Computed values

## Li<sub>2</sub>NaTaTe<sub>4</sub> (P-42m)
r2SCAN+rVV10 results
formation energy: -0.72 eV atom⁻¹

## fergusonite NbO<sub>4</sub>Y (C2/c)
DFT (r2SCAN) results
driving force (−ΔE) for reaction with solid Si: 1.06 eV per Si atom
first-stage gravimetric Si uptake capacity: 11.9 %

## InNOZn (P3m1)
hybrid DFT (HSE06) results
calculated lowest direct bandgap: 1.08 eV

## KFe4GaO8 (P3)
DFT (r2SCAN) results
total magnetic moment per atom: 0.00 Bohr magnetons per atom

## Ag<sub>3</sub>O<sub>4</sub>V (C2/c)
hybrid DFT (HSE06) results
calculated lowest direct bandgap: 2.43 eV

## BrClEu (Pnma)
DFT (PBE) results
density: 5.39 g/cc
energy relative to competing phases: 2 meV per atom
cohesive energy (E<sub>coh</sub>): 3.82 eV atom⁻¹

## SbCl3F2 (I4)
r2SCAN+D4 results
formation energy: -1.52 eV atom⁻¹

## I<sub>6</sub>Na<sub>2</sub>Pt (R3)
r2SCAN+rVV10 results
density: 5.29 g/cc
energy relative to competing phases: 19 meV per atom
cohesive energy (E<sub>coh</sub>): 2.63 eV atom⁻¹

## La2Ni2O5 (Pbam)
DFT (r2SCAN) results
formation energy: -2.52 eV atom⁻¹

## Ra2BiCuSe4 (Cmc21)
hybrid DFT (HSE06) results
calculated lowest direct bandgap: 1.95 eV

## Rb<sub>2</sub>TaTe<sub>6</sub>Ti (P-3m1)
DFT (r2SCAN) results
calculated band gap: 0.00 eV

## Ag<sub>4</sub>Lu<sub>4</sub>O<sub>9</sub> (Pm)
DFT (r2SCAN) results
volume: 14.7 A^3/atom

## Gd2Ga9 (P-62m)
DFT (r2SCAN) results
volume: 19.8 A^3/atom

## Ac<sub>3</sub>Fe<sub>4</sub>LaO<sub>12</sub> (R32)
r2SCAN+U results
volume: 12.6 A^3/atom

## BaPRu (P4/nmm)
isotropic Eliashberg theory in PBEsol results
isotropic Eliashberg T<sub>c</sub>: 0.0 K

## AgF<sub>6</sub>IrPb (P312)
DFT (r2SCAN) results
calculated band gap: 2.12 eV